Crystal & Symmetry & Case & Functional & Remark & Result & observed \\
\hline
Ta31Sb4Se5 & P4, #75 & - & r2SCAN & - & volume 18.9 Å³ per atom & - \\
PbCd15Ge8Si8P32 & P2, #3 & - & r2SCANh & - & calculated band gap 1.09 eV & - \\
ordered Ge0.875Si0.125O2 & P2, #3 & - & r2SCAN & - & volume 14.6 Å³ per atom & - \\
Ir2Cs3Ge2 & I4/mmm, #139 & - & r2SCAN+rVV10 & - & largest atomic moment 0.08 μB; magnetisation 0.00 T; size of the spin polarisation at Fermi level 15 %; lead of parallel spins over the best other order 37.2 meV per magnetic atom & - \\
BiPd2La2 & P4/mbm, #127 & - & r2SCAN & - & bulk modulus 76 GPa & - \\
VAl2Li2O5 & P-1, #2 & - & r2SCAN & - & volume 8.4 Å³ per atom & - \\
InP & P42/mnm & - & r2SCAN+rVV10 & - & calculated least direct gap 1.20 eV & InP (F-43m): band gap 1.3 eV (p-type) \\
Be11Al2Si11P24 & P1 & (001) surface & r2SCAN & may be polar & surface energy 1.17 J/m² & - \\
Ti12Li8B32F & R-3m, #166 & - & r2SCAN & - & formation energy -0.93 eV per atom & - \\
Co3Lu2O7 & Pnnm, #58 & - & r2SCAN & - & bulk modulus 165 GPa & - \\
HgHf2 & P6_3/mmc, #194 & - & r2SCAN & - & magnetic moment 0.00 μB per atom & - \\
Al2PbS3 & P-3m1, #164 & - & r2SCAN & - & formation energy -1.00 eV per atom & - \\